r2SCAN with spin–orbit coupling gives orthorhombic C4H4Mo2N2O6 (space group Pbca) a valence-band spin splitting of 0.00 meV, a spin-splitting parameter α of the valence band of 0.00 eV Å, a spin splitting of the conduction band of 0.00 meV and a spin-splitting parameter α of the conduction band of 0.00 eV Å.
DFT (r2SCAN) predicts that hexagonal LiCd3 (space group P63/mmc) has a real relative permittivity (n² − k²) at 633 nm of -33 and an absorptive part ε2 of the complex permittivity for 633 nm light of 21.